Calculated properties

[rev-vdW-DF2] conversion of Si3H8* and Br* to SiH3SiH2SiH2* and HBr* on the Si-terminated (210) facet of HfSi (unit cell with b < c < a) (remark: this method missed its lab check; an adsorbate has partly split; close to its periodic image, so may depend on the cell's size; a much lower path may exist; the path's real top is probably higher; only an estimate, as no saddle converged): activation barrier from the separately adsorbed reactants = 2.67 eV
[harmonic transition-state theory on rev-vdW-DF2] RhCl(PF3)2(a) → RhCl(PF3)(a) + PF3(a) on the rhodium (211) surface (remark: this method missed its lab check on barriers; a bond is so stretched that an adsorbate may be little more than its pieces; it probably has a faster way to split; no saddle, as the path falls straight to the products): log10 of the forward rate constant in s⁻¹ (200 °C) = 10.6, log10 of the forward rate constant in s⁻¹ (300 °C) = 10.9, log10 of the forward rate constant in s⁻¹ (400 °C) = 11.2
[r²SCAN+rVV10] OH-terminated anatase TiO2(001) with 4.7 terminal OH groups per nm², reaction O-H* + O-Ti(C5H5)(NMe2)2* → (O)2Ti(C5H5)(NMe2)* + HNMe2 (later ligand exchange; following O-H* + TiCp(NMe2)3 → O-Ti(C5H5)(NMe2)2* + HNMe2; the grafted Ti is bonded to one O of the surface), 1.28 nm² cell: length of the new Ti-O bond in the product = 1.89 Å
[r²SCAN+rVV10] wurtzite-type AlN with boron substituted on 16.7% and lutetium on 16.7% of the cation sites, stress-free, one quasi-random Al32B8Lu8N48 cell, uniform polarization reversal through the layered hexagonal structure (remark: not checked against measurements): switching barrier = 255.2 meV per formula unit, energy of the reversed state relative to the start, with the dopants left in place = -16.6 meV per formula unit, spontaneous polarization (half the charge switched along c) = 123.4 μC/cm²
[HSE06] HZO in P-1, triclinic, Co at an interstitial site (Co_i), an ordered alloy (remark: a lower state may be missing; this method missed its lab check on levels): zero phonon line (hole capture at charge +1) = 3.08 eV, relaxation energy (hole capture at charge +1) = 1.36 eV, mean phonon energy (hole capture at charge +1) = 63 meV, lower bound on the Huang Rhys factor (hole capture at charge +1) = 21.6, classical barrier to nonradiative capture (hole capture at charge +1) = 0.54 eV, emission peak if radiative (hole capture at charge +1) = 1.72 eV
[HSE06 on r²SCAN geometries] amorphous In-Ga-O with In:Ga = 1:5, O atom (bonded to 1 In and 2 Ga; 3.10 Å from the defect) at interstitial H (charge -1; as a hydroxyl; nearest metals Ga at 2.2 Å, Ga at 2.4 Å, In at 2.7 Å, In at 3.0 Å and Ga at 3.2 Å) (remark: such values missed their lab check; a learned potential made the glass; metals trap two of the electrons, and in HSE06 such forms are almost never as stable as charge +1; includes a lasting rearrangement of the glass): quadrupole coupling C_Q of ¹⁷O = 6.12 MHz
[HSE06 ΔSCF on r²SCAN geometries] amorphous Ga-Zn-O with Ga:Zn = 2:1, Ga atom (neighbours O at 1.86, 1.90, 1.95 and 2.27 Å; H at 1.55 Å; nearest metal Ga at 2.86 Å; 1.55 Å from the defect) at an O vacancy holding one H (charge +1; as H on metal; the missing O was bonded to 2 Ga and 1 Zn; nearest metals Ga at 1.7 Å, Zn at 3.0 Å, Ga at 3.0 Å, Ga at 3.2 Å and Ga at 3.5 Å) (remark: not checked against measurements; a learned potential made the glass; includes a lasting rearrangement of the glass; without the cell's charged background, about 0.2 eV higher per unit of positive charge): core-level Ga 2p binding-energy shift (relative to its element's mean in the defect-free film) = -0.27 eV
[r2SCAN] orthorhombic nickel monosilicide in Pnma, orthorhombic, substrate-free layer, 0.84 nm thick, parallel to the (001) plane, 12 atomic layers, both faces Si-terminated and cut 0.59 Å above the next Ni layer, with 5.9 H atoms/nm² adsorbed in an ordered layer on the top face, 300 K, current along [010] (remark: not checked against measurements): ratio to the bulk's conductivity (at the same constant relaxation time) = 0.606
[optB88-vdW//rev-vdW-DF2] SiHCl3 adsorbed on the silicon-terminated (112) face of tetragonal MoSi2 already covered with 6.5 bromine atoms per square nanometer, 1.24 nm² cell (remark: the same calculation in rev-vdW-DF2 missed its lab check on clean surfaces; the surface itself rearranges; the layer rearranges into a lower form than its reference): adsorption energy (negative if bound) = -0.41 eV, change in adsorption energy from the clean surface (positive if weaker) = 0.09 eV
[HSE06] hexagonal lanthanum oxide in P-3m1, trigonal, substitutional Cu on the La site (CuLa), charge -1, spin 1/2, about Cs symmetry, nucleus: La with 7 O at 2.34 to 2.94 Å, 5.01 Å from the atom with the most spin (remark: hardly checked against measurements for such a metal; the isotropic part lacks core polarization): principal ¹³⁹La hyperfine value (smallest in size) = 4.80 MHz, principal ¹³⁹La hyperfine value (middle in size) = 4.86 MHz, principal ¹³⁹La hyperfine value (largest in size) = 11.5 MHz
[r²SCAN+rVV10] rs-AlN with 8.33 cation% Mg and 8.33 cation% Sn, stress-free, one quasi-random Al40Mg4Sn4N48 cell (remark: not checked against measurements): lattice constant a = 4.113 Å
[HSE06+D3(BJ)] an O vacancy near the interface of amorphous Al2O3 on SnO(001), 2.7 Å into the SnO from interface 1 (remark: one site in one model; shallow levels aren't counted; includes a wider rearrangement of the stack; a lower state of another sort isn't counted): stable charge across the gap of SnO = 2 e
[HSE06 ΔSCF on r²SCAN+rVV10 geometries] silylated SiO2 (α-cristobalite, (101) face) with 2.4 –OSi(CH₃)₃ and 2.4 residual OH per nm², Si atom (in a molecule with no bond to the surface; bonded to 4 O) of intact adsorbed Si(OEt)4, coverage 0.61 per nm² (remark: not checked against measurements; one of several forms of this termination): core-level Si 2p3/2 binding-energy shift (relative to Si bonded to 4 O in gaseous Si(OEt)4) = -0.21 eV
[rev-vdW-DF2] the reaction CH3N(CH3)CH2CHNCH* → N(CH3)2* + CH2CHNCH* on Al-terminated NiAl(100) (remark: this method missed its lab check): activation barrier from the adsorbed reactant = 0.78 eV
[r²SCAN with a full core hole] amorphous In-Zn-O with In:Zn = 5:1, O atom (of a hydroxyl; neighbours Zn at 1.96 Å (which has 4 O), In at 2.21 Å (6 O), In at 2.39 Å (6 O); H at 1.009 Å; 1.01 Å from the defect) at interstitial H (charge +1; as a hydroxyl; nearest metals Zn at 2.4 Å, In at 2.6 Å, In at 2.7 Å, In at 2.8 Å and Zn at 2.8 Å) (remark: such values missed their lab check; a learned potential made the glass): shift of the onset of the O K-edge absorption (relative to the same atom without the defect) = 2.24 eV, shift of the centroid of the O K-edge absorption (relative to the same atom without the defect) = 1.28 eV
[ωB97M-V//r²SCAN+rVV10] surface-fluorinated α-Al2O3(0001), 15.3 F nm⁻², ligand transfer F* + AlCl(CH3)2 → CH3* + AlFCl(CH3), which hands CH3 to a top Al atom (originally bonded to 3 O and 3 F; already with 1 CH3 in place of as many F), 1.37 nm² cell (remark: not checked against measurements; a surface atom is also pulled from its site; other bonds change too): reaction energy (from the separated reactants to the adsorbed products, before desorption) = 0.37 eV
[r²SCAN on HSE06 geometries] monoclinic hafnium oxide in P2_1/c, monoclinic, complex of substitutional W on the Hf site and substitutional Zr on the Hf site (WHf–ZrHf), charge 0, spin 1, about C1 symmetry, nucleus: Zr with 7 O at 2.04 to 2.27 Å, part of the defect, 3.91 Å from the atom with the most spin (remark: hardly checked against measurements for such a metal; the isotropic part is numerically unsure by about 3 MHz; the isotropic part lacks core polarization; in a test radical the isotropic part was over 25% off the all-electron value): isotropic ⁹¹Zr hyperfine coupling a = 1.13 MHz
[TASK on r²SCAN geometries] Sb-site-doped GaSb (F-43m) with 2.7×10²⁰ Te atoms per cm³ (1.56% of that sublattice), periodic array of neutral dopants, at the undoped r2SCAN+rVV10 lattice, no spin-orbit coupling (remark: the same calculation in HSE06 missed its lab check; the sampled k-points may miss some valleys): rise of the absorption edge (undoped host with as many electrons in jellium) = 0.459 eV, optical effective mass (undoped host with as many electrons in jellium) = 0.159 m_e, unscreened plasma energy (undoped host with as many electrons in jellium) = 1.54 eV
[r²SCAN on HSE06 geometries] tetragonal strontium titanate in I4/mcm, tetragonal, substitutional vanadium on the Ti site, charge 0, spin 1/2, about C1 symmetry (remark: some of the distortion may be the host's own): net spin on all the O atoms = 0.01 electrons, net spin on all the Sr atoms = 0.01 electrons, net spin on all the Ti atoms = 0.10 electrons, net spin on all the V atoms = 0.88 electrons
[HISS] diamond cubic silicon in Fd-3m, cubic, complex of substitutional Bi and N at an interstitial site (Bi_Si–N_i), net spin 0 μB at charge +2 and 1 μB at charge +1 (remark: other motions may carry the capture; such barriers missed their lab check, and real ones can be far lower): Marcus capture barrier (electron capture at charge +2) = 1.46 eV
[DD-r²SCAN] m-zirconia, substitutional Ir on the Zr site (IrZr), net spin 3 μB at charge +2 and 2 μB at charge +1 (remark: the spin is unsure): mass-weighted displacement ΔQ between the charge states (+2/+1) = 1.67 amu^½ Å, largest displacement of an atom between the charge states (+2/+1) = 0.16 Å
[r²SCAN molecular dynamics] Si0.5Ge0.5(100)-(2×1), with one Cl on each dimer atom, one impact of a neutral 35 eV Ar atom, incident along the normal, aimed at a point 0.1 Å from the middle of the widest gap between the top atoms, on a line that passes 1.85 Å from Ge 1.2 Å below the top and 0.23 Å from Ge 2.5 Å below the top, slab at 0 K, depths below the host's highest atom, negative above it (remark: one trajectory, not a mean): kinetic energy of the projectile (at 31.3 fs) = 33.78 eV, kinetic energy of the projectile (at 36.4 fs) = 31.28 eV, kinetic energy of the projectile (at 48.8 fs) = 5.03 eV, kinetic energy of the projectile (at 51.6 fs) = 0.38 eV, kinetic energy of the projectile (at 108.8 fs) = 2.89 eV, kinetic energy of the projectile (at 180.2 fs) = 2.75 eV
[r2SCAN] amorphous In-Ga-O with In:Ga = 2:1, In atom (bonded to 5 O; to 6 O without the defect; 2.38 Å from the defect) at an O vacancy holding one H (charge -1; as H on metal; the missing O was bonded to 2 In and 1 Ga; nearest metals Ga at 1.8 Å, In at 2.0 Å, In at 2.4 Å, In at 3.4 Å and In at 3.5 Å) (remark: such values missed their lab check, which had only other elements; a learned potential made the glass; it may ionize in a larger cell; metals trap two of the electrons, and in HSE06 such forms are almost never as stable as charge +1; includes a lasting rearrangement of the glass): quadrupole coupling C_Q of ¹¹⁵In = 345 MHz, field-gradient asymmetry η = 0.66
[HSE06] H at an interstitial site in amorphous In-Sn-Zn oxide (In:Sn:Zn = 1:1:1 at. ratio), 150-atom sample no. 5, Fermi level at the conduction band minimum, against ½H2 (remark: a learned potential made the glass; not checked against measurements): formation energy at the most stable site (charge +1) = -1.50 eV, formation energy at the most stable site (charge -1, counting only the hydride at -1) = 0.59 eV
[LAK ΔSCF on r²SCAN geometries] TiN(001)/a-Al2O3/TiN(001) MIM structure with 5.2 added oxygen atoms per nm², Ti atom (bonded to 5 N at 1.93 to 2.14 Å; 2.3 Å from the defect's centre; 0.3 Å into the electrode from the electrode's outer plane) at an O vacancy (2.1 Å into the amorphous Al2O3 from the electrode's outer plane) in a stack (remark: atoms' shifts narrowly missed their lab check; one small model of the interface; the stack has a lower, rebuilt form): core-level Ti 2p3/2 binding energy (from the Fermi level, calibrated to one measured line) = 455.20 eV, core-level Ti 2p binding-energy shift (relative to the mean line inside the electrode without the defect) = 0.28 eV
[transition-state theory on HSE06-D3(BJ)//r²SCAN+rVV10] Cl/Ge(001)-(2×1), reaction Si2H6(g) + Cl* → SiH3* + SiH3Cl(g) (exchange with a surface group; the two bonds swap partners) at a surface Ge atom, 2.56 nm² cell (remark: not checked against measurements): log10 of the rate of crossing the barrier in s⁻¹ (from the gas at 1 Torr, per free site, 300 °C) = -13.0, log10 of the rate of crossing the barrier in s⁻¹ (from the gas at 1 Torr, per free site, 400 °C) = -10.8, log10 of the rate of crossing the barrier in s⁻¹ (from the gas at 1 Torr, per free site, 500 °C) = -9.2, log10 of the rate constant of crossing the barrier in s⁻¹ (from the adsorbed state, 300 °C) = -5.3, log10 of the rate constant of crossing the barrier in s⁻¹ (from the adsorbed state, 400 °C) = -2.9, log10 of the rate constant of crossing the barrier in s⁻¹ (from the adsorbed state, 500 °C) = -1.0
[r²SCAN ΔSCF on r²SCAN+rVV10 geometries] a-Si3N4 with 4.3 NH2/nm² and 4.3 NH/nm², C atom (in a molecule with no bond to the surface; bonded to 3 H and C) of intact adsorbed acetic acid, coverage 0.86 per nm² (remark: not checked against measurements; one small patch, and a learned potential made the glass; the surface is metastable, as it has a lower form): core-level C 1s binding-energy shift (relative to C bonded to 3 H and C in gaseous AcOH) = -2.13 eV, initial-state part of the C 1s shift (relative to C bonded to 3 H and C in gaseous AcOH) = -0.75 eV, final-state (screening) part of the C 1s shift (relative to C bonded to 3 H and C in gaseous AcOH) = -1.38 eV
[RPBE] cubic zirconium nitride in Fm-3m, cubic, in shear on (110) along [1-10], other stresses relaxed (remark: the same calculation in r2SCAN missed its lab check; in r2SCAN an instability sets in before the peak): ideal shear strength (first peak of the true stress) = 22.4 GPa
[r²SCAN-D4/SMD//B3LYP-D4] the aqueous cleavage of the Ge-Si bond of Ge(SiH3)(OH)2-SiH3 (a cluster model of SiGe) by OH⁻, 2 further explicit waters, etchant at 1 mol/L, associative path (remark: this method missed its lab check; the change with temperature is unreliable; ωB97M-V's barriers for Ge and SiGe are far above those from measured etch rates): log10 of the Eyring rate per bond in s⁻¹ (80 °C, 1 mol/L of etchant) = 2.8
[HSE06 (relaxed in HSE06) + transition-state theory with r²SCAN prefactors] H at an interstitial site in amorphous Ga-Zn oxide (Ga:Zn = 1:1 at. ratio), mean over samples (remark: a learned potential made the glass; the activation energy is too high, to judge by measurements): log10 of the defect's diffusivity in cm²/s (at 100 °C, Fermi level at the conduction band minimum, with trapping at charge -1) = -17.0, log10 of the defect's diffusivity in cm²/s (at 200 °C, Fermi level at the conduction band minimum, with trapping at charge -1) = -13.7
[HSE06 (relaxed in HSE06)] O at an interstitial site in amorphous In-Ga-Zn oxide (In:Ga:Zn = 2:1:1 at. ratio) (remark: a learned potential made the glass; not checked against measurements; it may sooner change its charge at most sites; a lower hop is often missed): standard deviation over sites of the lowest single-hop barrier (charge -2, the spare oxide ion moves on) = 0.30 eV, standard deviation over sites of the lowest single-hop barrier (charge 0, the O-O bond passes to another pair of O) = 0.25 eV
[PBE0-D3(BJ) on r²SCAN+rVV10 geometries] Si52N56H16 supercell representing Si-rich amorphous SiN:H with 13 at% H, reaction Si-H + H2 → Si-H + H2 of one molecule with one Si-H bond, at one 1.5 Å bond picked for a low transition state, with the attacked Si bonded to 1 H, 1 N and 2 Si, and the leaving H to 1 Si (remark: not checked against measurements; the glass is a bond-switching model): energy of the molecule beside the bond before it reacts (relative to the free gas and the empty glass) = 1.20 eV